Compound & Case & Functional & Lowest Wiberg bond order from Pd to ammonia & Highest Wiberg bond order from Pd to ammonia & Wiberg bond index for Pd–O(aqua) \\
\hline
aqueous [Pd(NH3)3(H2O)]²⁺ & square planar, singlet & ωB97M-V/SMD//B3LYP-D4 with no outer waters & 0.39 & 0.46 & 0.25 \\
[Pd(NH$_3$)$_2$(H$_2$O)$_2$]²⁺(aq) & square planar, singlet & ωB97M-V/SMD//B3LYP-D4 with no outer waters & 0.47 & 0.48 & 0.25 \\